Simulation summary

| crystal | symmetry | theory | remark | limiting solar efficiency of a film 30 nm thick [%] | calculated height of the onset of absorption above the band gap [eV] | birefringence at 589 nm | refractive index at 589 nm |
|---|---|---|---|---|---|---|---|
| Sb₄Se₃S₃ | P2₁/m, no. 11 | an independent-particle absorption spectrum (r2SCAN+rVV10, shifted to HSE06's gap) | - | 12.4 | 0.15 | 1.013 | 4.52 |
| CuMnInSe3 | Cm | an independent-particle absorption spectrum (r2SCAN+rVV10, shifted to HSE06's gap) | - | 10.37 | 0.13 | 0.082 | 3.14 |
| DySb3S6 | P21/m | an independent-particle absorption spectrum (r2SCAN+rVV10, shifted to HSE06's gap) | 4f levels left out | 5.5 | 0.48 | 0.411 | 3.47 |
| YAgTe₂ | P4̄2₁m, no. 113 | an independent-particle absorption spectrum (r2SCAN+rVV10, shifted to HSE06's gap) | - | 7.46 | 0.50 | 0.081 | 3.71 |